DFT results

| formula | symmetry | system | method | remark | result |
|---|---|---|---|---|---|
| Si | Fd-3m | ordered alloy with C on 1 of 8 Si sites, neutral Si7C cell of symmetry P-43m, in shear on (111) along [11-2], other stresses relaxed | DFT-r2SCAN | - | true stress in shear at 21% strain 8.28 GPa; true stress in shear at 24.5% strain 8.69 GPa; true stress in shear at 26.5% strain 8.78 GPa; true stress in shear at 28% strain 8.71 GPa; true stress in shear at 31.5% strain 8.37 GPa |
| Ge | Fd-3m | ordered alloy with Sn on 1 of 2 Ge sites, neutral GeSn cell of symmetry F-43m, in shear on (111) along [11-2], other stresses relaxed | RPBE | - | true stress in shear at 21% strain 3.22 GPa; true stress in shear at 24.5% strain 3.22 GPa; true stress in shear at 28% strain 3.19 GPa; true stress in shear at 31.5% strain 3.12 GPa |
| AlN | P63mc | ordered alloy with Si on 1 of 8 N sites, wurtzite structure, neutral Al8N7Si cell of symmetry P3m1, in shear on (10-10) along [-12-10], other stresses relaxed | DFT-r2SCAN | - | true stress in shear at 21% strain 11.8 GPa; true stress in shear at 24.5% strain 12.7 GPa; true stress in shear at 26.6% strain 12.9 GPa; true stress in shear at 27.4% strain 12.9 GPa; true stress in shear at 28% strain 12.9 GPa; true stress in shear at 28.9% strain 12.6 GPa |
| carbon | Fd-3m | ordered alloy with nitrogen at a site fraction x = 1/16 on the carbon sublattice, charge-neutral C15N cell with R3m symmetry, sheared on the (111) plane in the [11-2] direction, remaining stresses relaxed to zero | RPBE | may be of another magnetic state; the cell distorts with no load, and only one orientation of that was followed | true stress in shear at 1.4% strain 5.52 GPa; true stress in shear at 3.5% strain 13.4 GPa; true stress in shear at 5.2% strain 19.5 GPa; true stress in shear at 6.1% strain 22.4 GPa; true stress in shear at 7% strain 25.1 GPa; true stress in shear at 8.8% strain 29.5 GPa |